## Cs₂RbI₃ (space group P3̄m1, trigonal)
PBEsol results
formation energy per atom: -1.7 eV atom⁻¹

## MgIn₂O₄ (space group R3m, rhombohedral)
r2SCAN results
remark: without LO-TO splitting
highest Γ-point phonon frequency: 653 cm^-1

## L12 NiAu₃
WC results
remark: doubtful
mean Fermi speed: 4.335 10⁵ m/s

## AgCu2 (space group Immm)
MACE-MPA-0 (machine-learned potential) results
formation energy per atom: 0.1 eV atom⁻¹